{"compound": "hydroxylated m-HfO2(-111) slab carrying 2.3 terminal OH and 2.3 bridging OH groups per square nanometre", "system": "reaction O-H* + SnBr4 → O-SnBr3* + HBr (first ligand exchange), 1.31 nm² cell", "method": "r2SCAN+rVV10", "highest occupied level of the slab (before the step, relative to vacuum) [eV]": -7.02, "lowest unoccupied level of the slab (before the step, relative to vacuum) [eV]": -2.18, "highest occupied level of the slab (after the step, with any gaseous product gone, relative to vacuum) [eV]": -7.34, "lowest unoccupied level of the slab (after the step, with any gaseous product gone, relative to vacuum) [eV]": -3.88}
{"compound": "Si(111), with one H on each top Si atom", "system": "reaction Si-H* + Ti(NMe2)4 → Si-Ti(NMe2)3* + HNMe2 (ligand exchange on a hydrogen-ended surface), 1.15 nm² cell", "method": "r2SCAN+rVV10", "remark": "its k-points omit Γ, so the gap may be too wide", "highest occupied level of the slab (before the step, relative to vacuum) [eV]": -5.05, "lowest unoccupied level of the slab (before the step, relative to vacuum) [eV]": -3.62, "highest occupied level of the slab (after the step, with any gaseous product gone, relative to vacuum) [eV]": -3.93, "lowest unoccupied level of the slab (after the step, with any gaseous product gone, relative to vacuum) [eV]": -2.51}
{"compound": "a-SiO2 with 4.1 F atoms/nm²", "system": "etch step (*O)SiF3 + *Si-F → *O-*Si + SiF4(g) (SiF4 leaving, with a neighbour's F; once the site has reacted with 2 HF), at the Si that starts bonded to F at 1.56, F at 1.57, F at 1.57 and O at 1.60 Å, whose 1.60 Å bond breaks, 1.45 nm² cell", "method": "r2SCAN+rVV10", "remark": "one edge is a state of the slab's back; one patch of a glass that a learned potential made; one site of one small amorphous model; the surface is metastable, as it has a lower form", "highest occupied level of the slab (before the step, relative to vacuum) [eV]": -8.70, "lowest unoccupied level of the slab (before the step, relative to vacuum) [eV]": -2.14, "highest occupied level of the slab (after the step, with any gaseous product gone, relative to vacuum) [eV]": -8.64}
{"compound": "β-Si3N4(0001) surface with 6.0 NH2/nm² and 6.0 NH/nm²", "system": "reaction N-SiH(NMe2)2* + NH2 → N-SiH(NMe2)(NMeCH2)* + NH3 (hydrogen abstraction by a radical; following N-H* + SiH(NMe2)3 → N-SiH(NMe2)2* + HNMe2; the grafted Si is bonded to one NH of the surface), 1.50 nm² cell", "method": "r2SCAN+rVV10", "highest occupied level of the slab (before the step, relative to vacuum) [eV]": -4.39, "lowest unoccupied level of the slab (before the step, relative to vacuum) [eV]": -0.66, "change in the cell's outward dipole (at the transition state, from the surface before the step) [e Å]": -0.27}
{"compound": "Si0.5Ge0.5(100)-(2×1), with one H on each dimer atom", "system": "etch step (*Ge)(*Si)(*SiH)GeH + H2O(g) → (*Si)(*SiH)GeH(OH) + *GeH (H2O breaking the Ge-Ge back bond), at the Ge that starts bonded to H at 1.54, Si at 2.40, Si at 2.46 and Ge at 2.44 Å, whose 2.44 Å bond breaks, 1.22 nm² cell", "method": "r2SCAN+rVV10", "remark": "its k-points omit Γ, so the gap may be too wide; one random arrangement of the alloy", "highest occupied level of the slab (before the step, relative to vacuum) [eV]": -5.06, "lowest unoccupied level of the slab (before the step, relative to vacuum) [eV]": -3.38}
{"compound": "Ge(100)-(2×1) surface with one SH and one H per dimer (all SH on the same side of the dimer row)", "system": "etch step (*Ge)2(*GeH)Ge(SH) + HBr(g) → (*Ge)2(*GeH)GeBr + H2S(g) (HBr replacing SH), at the Ge that starts bonded to S at 2.27, Ge at 2.45, Ge at 2.46 and Ge at 2.51 Å, whose 2.27 Å bond breaks, 1.28 nm² cell", "method": "r2SCAN+rVV10", "remark": "its k-points omit Γ, so the gap may be too wide", "highest occupied level of the slab (before the step, relative to vacuum) [eV]": -5.39, "lowest unoccupied level of the slab (before the step, relative to vacuum) [eV]": -4.02, "highest occupied level of the slab (after the step, with any gaseous product gone, relative to vacuum) [eV]": -5.47}